Calculated properties

We ran RPBE//r2SCAN+rVV10 on the reaction O-H* + Sn(OMe)4 → O-Sn(OMe)3* + MeOH (first ligand exchange) on α-cristobalite SiO$_2$(101) surface with 4.9 single silanol groups/nm² (slab area 1.63 nm² per cell) (remark: r2SCAN+rVV10 missed its lab check on barriers) and found that its barrier height ΔE‡ referenced to the adsorbed reactant state is 0.28 eV, its transition-state energy relative to the separated reactants is 0.35 eV, its transition-state energy relative to the adsorbed products is 0.55 eV and its overall E$_a$ (max. rise from any state to a later state, incl. desorption) is 0.35 eV.

When the etch step (*Ge)GeH2F + HCl(g) → *GeH + GeH2ClF(g) (HCl breaking the last Ge-Ge back bond) on Ge(111) surface with each topmost Ge atom bonded to one H atom (supercell cross-section 1.25 nm²) is calculated with rev-vdW-DF2//r2SCAN+rVV10 (remark: r2SCAN+rVV10 missed its lab check on barriers), the ΔE‡ relative to the adsorbed reactants is 1.31 eV, the transition-state energy relative to the separated reactants is 1.00 eV and the transition-state energy relative to the adsorbed products is 1.29 eV.

We ran HSE06-D3(BJ)//r2SCAN+rVV10 on the reaction N-H* + N-Ti(OiPr)3* → (N)2Ti(OiPr)2* + iPrOH (later ligand exchange; following N-H* + Ti(OiPr)4 → N-Ti(OiPr)3* + iPrOH; the grafted Ti is bonded to one NH of the surface) on β-Si3N4(0001) with 6.0 NH2 and 6.0 NH per nm² (1.50 nm² cell) (remark: r2SCAN+rVV10 missed its lab check on barriers; may be largely strain) and found that its activation energy is 1.16 eV, its transition-state energy relative to the adsorbed products is 0.27 eV and its overall E$_a$ (max. rise from any state to a later state, incl. desorption) is 1.51 eV.